First-principles data

ZrNb (No. 129) by HSE06 => computed band-gap energy 0.00 eV
Ti3Si4C7 (R3m), -2% biaxial strain in the (10-10) plane by PET-OMat-S (machine-learned potential) => average volume per atom 11.4 Å3/atom